Simulation summary

TiSiC2 (R3m, No. 160)
functional: AM05
remark: doubtful
electron effective mass m*: 0.78 m_e

GaBN2 (Pmm2)
functional: r2SCAN+rVV10
electron effective mass m*: 0.46 m_e

Al8P7As (R3m), -0.75% biaxial strain in the (0001) plane
functional: PBE
electron effective mass m*: 0.33 m_e

Ba3HfZr2O9 (Amm2), on the lattice of Ba3HfTi2O9
functional: r2SCAN
electron effective mass m*: 0.49 m_e

lutetium aluminum oxide (LuAl3O6) (R3, No. 146), +0.8% uniaxial deformation along [1-100]
functional: r2SCAN
electron effective mass m*: 0.39 m_e

scandium indium gallium nitride (Sc2In3GaN6) (Cm, No. 8), +2.4% biaxial strain in (001), no Poisson relaxation
functional: PBEsol
electron effective mass m*: 0.15 m_e

barium zirconium tin oxide (Ba2ZrSnO6) (P4/mmm, No. 123)
functional: PBE
electron effective mass m*: 0.30 m_e

scandium indium nitride (ScInN2) (R-3m, No. 166), at 8 GPa
functional: PBEsol
electron effective mass m*: 0.70 m_e

Cd2SSe (R3m, No. 160)
functional: r2SCAN
electron effective mass m*: 0.12 m_e

PZT 50/50 (R3m, No. 160)
functional: mBJ
electron effective mass m*: 1.84 m_e

scandium aluminum indium nitride (Sc2AlInN4) (Pmm2, No. 25), -2.4% (001) biaxial strain
functional: PBEsol
remark: doubtful
electron effective mass m*: 0.52 m_e

cotunnite (lead(II) chloride), +3.6% biaxial strain in (010), no Poisson relaxation
functional: PBE
electron effective mass m*: 0.89 m_e

BaSrHfTiO6 (F-43m, No. 216)
functional: SCAN
electron effective mass m*: 0.67 m_e

scandium indium nitride (Sc4InN5) (R-3m, No. 166)
functional: BLYP
electron effective mass m*: 0.41 m_e

SiGe (R-3m, No. 166)
functional: optB88-vdW
electron effective mass m*: 0.04 m_e

yttrium gallium aluminum nitride (YGaAl4N6) (Cm, No. 8), -0.5% (001) biaxial strain
functional: PBE
electron effective mass m*: 0.29 m_e